DFT results

dissociation of TiOI into TiO and I in the gas phase | ωB97M-V//ωB97X-D3(BJ) (remark: not checked against measurements) | bond dissociation energy at 0 K: 3.29 eV
dissociation of gaseous CF$_{2}$=CH into C$_{2}$HF and F, parent molecule: 2,2-difluorovinyl radical | ωB97M-V//ωB97X-D3(BJ) (remark: not checked against measurements) | bond dissociation energy at 0 K: 2.73 eV